RbScO2 [P63/mmc] | HSE06 | calculated energy band gap: 5.09 eV
zinc-blende MgSe, under biaxial strain of +2.4% in the (001) plane | r2SCAN | calculated energy band gap: 3.17 eV; vs experiment: unstrained MgSe (zincblende, F-43m): band gap = 4.0 eV
CsRbNa2Ti2O6 [Amm2], +1.2% uniaxial strain along [100] | HSE06 | calculated energy band gap: 5.23 eV
Sr2CN2BrI [Cm], using the Ba2CN2BrI cell parameters | HSE06 | calculated energy band gap: 4.53 eV
Na2Al2OSe3 [C2] | HISS | calculated energy band gap: 3.68 eV
ZrWCoSi2 [F222] | r2SCAN | calculated energy band gap: 0.00 eV
WTa2V3C3 [P3m1] | LDA | calculated energy band gap: 0.00 eV
SnSe [P3m1], under biaxial strain of -2.4% in the (0001) plane | LDA | calculated energy band gap: 0.00 eV; vs experiment: unstrained SnSe (phase not stated): band gap = 0.9 eV (indirect, bulk)